DFT results

KTlCu2F6 (Fm-3m) | r2SCAN | nearest-neighbour bond length d(Cu–F) 2.03 angstrom | nearest-neighbour bond length d(K–F) 2.86 angstrom | nearest-neighbour bond length d(Tl–F) 2.86 angstrom
RbInP2Se6 (P-1) | r2SCAN+rVV10 | nearest-neighbour bond length d(P–Se) 2.12 angstrom | nearest-neighbour bond length d(In–Se) 2.72 angstrom | nearest-neighbour bond length d(Rb–Se) 3.46 angstrom
calcium terbium molybdenum oxide (CaTbMo$_2$O$_8$) (#82) | r2SCAN+U | nearest-neighbour bond length d(Mo–O) 1.78 angstrom | nearest-neighbour bond length d(Tb–O) 2.32 angstrom | nearest-neighbour bond length d(Ca–O) 2.43 angstrom
intermetallic Zr$_2$Rh$_3$Ir$_3$ (#47) | r2SCAN | Ir–Ir nearest-neighbor distance 2.78 angstrom | nearest-neighbour bond length d(Zr–Rh) 2.78 angstrom | nearest-neighbour bond length d(Rh–Ir) 2.79 angstrom
VMoMnFeAl (R3m) | r2SCAN | nearest-neighbour bond length d(V–Mn) 2.56 angstrom | nearest-neighbour bond length d(Mn–Fe) 2.58 angstrom | nearest-neighbour bond length d(Mo–Fe) 2.58 angstrom | nearest-neighbour bond length d(Fe–Al) 2.59 angstrom
C$_8$H$_{18}$N$_2$O$_4$ (#2) | r2SCAN+rVV10 | nearest-neighbour bond length d(H–N) 1.06 angstrom | nearest-neighbour bond length d(C–H) 1.09 angstrom | nearest-neighbour bond length d(C–O) 1.26 angstrom
Ba2FeTeO6 (C2/m) | r2SCAN+U | nearest-neighbour bond length d(Te–O) 1.92 angstrom | nearest-neighbour bond length d(Fe–O) 2.02 angstrom | nearest-neighbour bond length d(Ba–O) 2.77 angstrom
lithium strontium molybdenum oxide (LiSr$_3$MoO$_6$) (#15) | r2SCAN+U | nearest-neighbour bond length d(Mo–O) 1.92 angstrom | nearest-neighbour bond length d(Li–O) 2.22 angstrom | nearest-neighbour bond length d(Sr–O) 2.46 angstrom
C$_{24}$H$_{16}$N$_2$ (#8) | r2SCAN+rVV10 | nearest-neighbour bond length d(C–H) 1.08 angstrom | nearest-neighbour bond length d(C–N) 1.33 angstrom | C–C nearest-neighbor distance 1.37 angstrom
silver copper gallium fluoride (Ag$_2$CuGaF$_6$) (#14) | r2SCAN | nearest-neighbour bond length d(Ga–F) 1.89 angstrom | nearest-neighbour bond length d(Cu–F) 2.11 angstrom | nearest-neighbour bond length d(Ag–F) 2.41 angstrom
CaLaNi2Sb2 (P63/mmc) | r2SCAN | nearest-neighbour bond length d(Ni–Sb) 2.50 angstrom | nearest-neighbour bond length d(Ca–Sb) 3.25 angstrom | nearest-neighbour bond length d(La–Ni) 3.27 angstrom
K3LiPa2S6 (C2/m) | r2SCAN+rVV10 | nearest-neighbour bond length d(Pa–S) 2.75 angstrom | nearest-neighbour bond length d(Li–S) 2.84 angstrom | nearest-neighbour bond length d(K–S) 3.13 angstrom
barium indium tin telluride (Ba$_2$InSnTe$_5$) (#36) | r2SCAN+rVV10 | nearest-neighbour bond length d(In–Te) 2.76 angstrom | nearest-neighbour bond length d(Sn–Te) 2.86 angstrom | nearest-neighbour bond length d(Ba–Te) 3.48 angstrom
B$_2$LuO$_6$Sc (#148) | r2SCAN | nearest-neighbour bond length d(B–O) 1.38 angstrom | nearest-neighbour bond length d(Sc–O) 2.12 angstrom | nearest-neighbour bond length d(Lu–O) 2.24 angstrom
intermetallic Ta$_8$Pt (#69) | r2SCAN | Ta–Ta nearest-neighbor distance 2.80 angstrom | nearest-neighbour bond length d(Ta–Pt) 2.81 angstrom
K2Tc3S6 (C2/c) | r2SCAN | S–S nearest-neighbor distance 2.11 angstrom | nearest-neighbour bond length d(Tc–S) 2.37 angstrom | nearest-neighbour bond length d(K–S) 3.08 angstrom